Computed values

GGA-PBE gives germanium-site phosphorus (PGe) in CGeSi$_{6}$ (P3m1, no. 156) (1 of 4 replaced) a lattice constant a of 3.686 Å, a lattice constant c of 12.24 Å, a mean distance from the doped site to its 4 nearest neighbours of 2.309 Å and a change in volume per atom of -0.845 %.

r²SCAN gives arsenic-site tellurium (TeAs) in ordered In$_{0.5}$Al$_{0.5}$Sb$_{0.5}$As$_{0.5}$ (P3m1, no. 156) (Te doping level: 25%) a lattice constant a of 4.397 Å, a lattice constant c of 7.162 Å, a mean distance from the doped site to its 4 nearest neighbours of 2.900 Å and a change in volume per atom of 4.302 %.